Simulation summary

With ωB97X-D3(BJ), we obtain for the gas-phase reaction Mo(MeCp)(CO)(NO) + C6H5OH → MoH(OC6H5)(MeCp)(CO)(NO) (second reactant: a molecular model of a phenolic hydroxyl; surface modeled: an oxidised carbon mask, or a resist) (remark: the path may end in a higher isomer of the product) a Mo Hirshfeld charge (product) of 0.51 e.

Calculations on the vapor-phase addition of SiH$_4$ to MoO$_2$(C5H7O2)2 to form Mo(SiH$_3$O)(C5H7O2)2(OH) (acac: acetylacetonate) with ωB97X-D3(BJ) yield a Mo Hirshfeld charge (product) of 0.78 e and a Si Hirshfeld charge (product) of 0.35 e.